Calculated properties

## PtAg3 (I4/mmm), (100) surface, 6.1 Å film
r²SCAN+SOC results
mean density of states in a window of roughly ±0.2 eV centred on E_F: 0.327 states/eV per atom

## RuMo8 (I4/mmm)
r2SCAN results
mean density of states in a window of roughly ±0.2 eV centred on E_F: 0.876 states/eV per atom

## (10-10) Sn3Pd2RhY3 surface (P-62m), 13.0 Å film
PBEsol results
mean density of states in a window of roughly ±0.2 eV centred on E_F: 0.579 states/eV per atom

## (100) AuPd5 surface (C2/m), 4.5 Å film
HSE06 results
mean density of states in a window of roughly ±0.2 eV centred on E_F: 1.019 states/eV per atom

## Hf4O (Fdd2)
SOGGA results
mean density of states in a window of roughly ±0.2 eV centred on E_F: 0.539 states/eV per atom

## PdNb, (100)-oriented film, about 9 Å thick (on the ordered crystal's own axes), with Hf for the outermost Nb
HSE06 results
mean density of states in a window of roughly ±0.2 eV centred on E_F: 0.509 states/eV per atom

## AlCoRhRu (P3m1)
HISS results
mean density of states in a window of roughly ±0.2 eV centred on E_F: 0.328 states/eV per atom
spin polarization P close to the Fermi level: -2.53 %
largest local spin magnetic moment μ_spin: 2.486 μ_B

## Ni2LaBaAs2 (P-3m1)
r2SCAN results
mean density of states in a window of roughly ±0.2 eV centred on E_F: 0.399 states/eV per atom

## (110) Bi2GaIn6 surface (C2/m), 9.3 Å film
HISS results
mean density of states in a window of roughly ±0.2 eV centred on E_F: 0.357 states/eV per atom

## ScCu2Si (Cmcm)
r2SCAN results
mean density of states in a window of roughly ±0.2 eV centred on E_F: 0.377 states/eV per atom

## (001) IrMgO4 surface (P21/c), 10.0 Å film
r2SCAN results
mean density of states in a window of roughly ±0.2 eV centred on E_F: 0.681 states/eV per atom

## Pd3InSn2 (Cmcm), (110) surface, 12.2 Å film
AM05 results
mean density of states in a window of roughly ±0.2 eV centred on E_F: 0.498 states/eV per atom

## (10-11) GaAg2Ca4 surface (R-3m), 13.1 Å film
HSE06 results
mean density of states in a window of roughly ±0.2 eV centred on E_F: 0.448 states/eV per atom

## CaPdNiP2 (I-4m2), (100) surface, 4.0 Å film
MS-B86bl results
mean density of states in a window of roughly ±0.2 eV centred on E_F: 0.260 states/eV per atom

## In2Au2Ca (I4/mmm)
HISS results
mean density of states in a window of roughly ±0.2 eV centred on E_F: 0.402 states/eV per atom

## (100) InNbTa surface (I4mm), 3.5 Å film
r2SCAN results
mean density of states in a window of roughly ±0.2 eV centred on E_F: 1.393 states/eV per atom

## HfZr2TiN4 (P3m1)
HSE06 results
mean density of states in a window of roughly ±0.2 eV centred on E_F: 0.252 states/eV per atom

## MoTaSi, (010)-oriented film, about 12 Å thick ({100} on the underlying tetragonal axes), with Nb for the outermost Ta
vdW-DF2 results
mean density of states in a window of roughly ±0.2 eV centred on E_F: 0.863 states/eV per atom

## (010) RhMo2Ta3 surface (Cmmm), 13.4 Å film
r2SCAN results
mean density of states in a window of roughly ±0.2 eV centred on E_F: 0.767 states/eV per atom

## Ir2In5, (001) film, about 11 Å thick, with La for the outermost In
HSE06 results
mean density of states in a window of roughly ±0.2 eV centred on E_F: 0.274 states/eV per atom

## Nb3Rh7 (C2/m), (100) surface, 13.7 Å film
r²SCAN+D3(BJ)-ATM results
mean density of states in a window of roughly ±0.2 eV centred on E_F: 0.680 states/eV per atom

## Mg6Ga2N (Fm-3m), (111) surface, 9.9 Å film
r²SCAN+D3(BJ)+SOC results
mean density of states in a window of roughly ±0.2 eV centred on E_F: 0.457 states/eV per atom

## (100) chromium diarsenide surface (C2/m), 7.6 Å film
LDA results
mean density of states in a window of roughly ±0.2 eV centred on E_F: 0.710 states/eV per atom
spin polarization P close to the Fermi level: 1.11 %
largest local spin magnetic moment μ_spin: 2.096 μ_B

## Al3Cu7 (C2/m)
OFR2 results
mean density of states in a window of roughly ±0.2 eV centred on E_F: 0.266 states/eV per atom

## (001) FeY2C2 surface (C2/m), 16.9 Å film
HSE12s results
mean density of states in a window of roughly ±0.2 eV centred on E_F: 0.263 states/eV per atom
spin polarization P close to the Fermi level: -11.29 %
largest local spin magnetic moment μ_spin: 2.524 μ_B

## (11-20) MnTiSb surface (P63/mmc), 6.7 Å film
PBEsol results
remark: doubtful
mean density of states in a window of roughly ±0.2 eV centred on E_F: 0.947 states/eV per atom
spin polarization P close to the Fermi level: -29.58 %
largest local spin magnetic moment μ_spin: 3.358 μ_B

## InAg2Mg2, (100)-oriented film, about 8 Å thick (on the ordered crystal's own axes), with Cu for the outermost Ag
HISS results
remark: doubtful
mean density of states in a window of roughly ±0.2 eV centred on E_F: 0.325 states/eV per atom

## Zn6AgAu8, (0001)-oriented film, about 11 Å thick (on the ordered crystal's own axes)
r2SCAN results
mean density of states in a window of roughly ±0.2 eV centred on E_F: 0.287 states/eV per atom

## Pt8Mg (I4/mmm)
rev-vdW-DF2 results
mean density of states in a window of roughly ±0.2 eV centred on E_F: 0.951 states/eV per atom

## (10-11) Co6Ru surface (R-3), 4.1 Å film
GAM results
mean density of states in a window of roughly ±0.2 eV centred on E_F: 1.392 states/eV per atom
spin polarization P close to the Fermi level: -78.15 %
largest local spin magnetic moment μ_spin: 2.027 μ_B

## Zr5VRu4 (P4/mmm), (101) surface, 12.7 Å film
r2SCAN results
mean density of states in a window of roughly ±0.2 eV centred on E_F: 0.428 states/eV per atom
largest local spin magnetic moment μ_spin: 2.373 μ_B

## (101) CuIr4 surface (I4/m), 12.8 Å film
HSEsol results
mean density of states in a window of roughly ±0.2 eV centred on E_F: 0.570 states/eV per atom